crystal, system, method, remark, result
a-In–Ga–Zn–O with cation ratio In:Ga:Zn = 2:1:1, "O atom (bonded to 3 In; 3.58 Å from the defect) at an O vacancy holding one H (charge +1; as H on metal; the missing O was bonded to 3 In and 1 Zn; nearest metals In at 1.9 Å, In at 2.2 Å, In at 2.3 Å, Ga at 3.5 Å and Zn at 3.5 Å)", HSE06 on r2SCAN geometries, such values missed their lab check; a learned potential made the glass; includes a lasting rearrangement of the glass, ¹⁷O quadrupole coupling constant (C_Q) 3.72 MHz
a-In–Ga–Zn–O with cation ratio In:Ga:Zn = 1:3:6, "O atom (neighbours Ga at 1.79 Å (which has 4 O), Ga at 1.79 Å (4 O), Zn at 2.39 Å (5 O); 2.58 Å from the defect) at an O vacancy holding one H (charge +1; as H on metal; the missing O was bonded to 1 Ga and 3 Zn; nearest metals Zn at 1.8 Å, Zn at 1.9 Å, Zn at 2.3 Å, Ga at 2.8 Å and Zn at 3.3 Å)", HSE06 on r2SCAN geometries, such values missed their lab check; a learned potential made the glass, ¹⁷O quadrupole coupling constant (C_Q) -4.25 MHz; electric field gradient asymmetry parameter 0.75
amorphous InGaZnO4, "O atom (bonded to 2 In and 2 Zn; 3.12 Å from the defect) at an O vacancy (charge 0; the missing O was bonded to 1 In and 2 Ga; nearest metals Ga at 1.6 Å, Ga at 1.8 Å, In at 2.3 Å, Zn at 2.9 Å and Zn at 3.0 Å)", DFT-r2SCAN, such values missed their lab check; a learned potential made the glass, ¹⁷O quadrupole coupling constant (C_Q) 1.98 MHz; electric field gradient asymmetry parameter 0.30
amorphous form of Ga2O3, "O atom (bonded to 3 Ga at 1.83 to 1.91 Å), defect-free, quenched sample 4", HSE06 on r2SCAN geometries, such values missed their lab check; a learned potential made the glass, ¹⁷O quadrupole coupling constant (C_Q) 5.39 MHz
a-In–Ga–Zn–O with cation ratio In:Ga:Zn = 3:1:2, "O atom (bonded to 3 In and 1 Ga at 1.94 to 2.29 Å), defect-free, quenched sample 6", HSE06 on r2SCAN geometries, such values missed their lab check; a learned potential made the glass, ¹⁷O quadrupole coupling constant (C_Q) 2.31 MHz
a-InGaO (In:Ga = 1:5), "O atom (bonded to 1 In and 2 Ga; 3.80 Å from the defect) at an O vacancy holding one H (charge -1; as H on metal; the missing O was bonded to 3 Ga; nearest metals Ga at 2.1 Å, Ga at 2.2 Å, Ga at 2.3 Å, Ga at 3.1 Å and Ga at 3.7 Å)", DFT-r2SCAN, "such values missed their lab check; a learned potential made the glass; metals trap two of the electrons, and in HSE06 such forms are almost never as stable as charge +1; includes a lasting rearrangement of the glass", ¹⁷O quadrupole coupling constant (C_Q) 3.71 MHz; electric field gradient asymmetry parameter 0.65
amorphous In-Ga-Zn oxide (In:Ga:Zn = 1:1:2), "O atom (bonded to 1 In, 1 Ga and 2 Zn; to 1 Ga and 3 Zn without the defect; 3.85 Å from the defect) at an O vacancy (charge +2; the missing O was bonded to 1 In, 1 Ga and 2 Zn; nearest metals Zn at 1.7 Å, In at 2.3 Å, Ga at 2.5 Å, Zn at 3.1 Å and Zn at 3.3 Å)", DFT-r2SCAN, such values missed their lab check; a learned potential made the glass; includes a lasting rearrangement of the glass, ¹⁷O quadrupole coupling constant (C_Q) -2.92 MHz; electric field gradient asymmetry parameter 0.63
a-In–Ga–Zn–O with cation ratio In:Ga:Zn = 2:2:1, "O atom (bonded to 1 In, 2 Ga and 1 Zn at 1.93 to 2.43 Å), defect-free, quenched sample 5", LAK on r2SCAN geometries, such values missed their lab check; a learned potential made the glass, ¹⁷O quadrupole coupling constant (C_Q) 2.81 MHz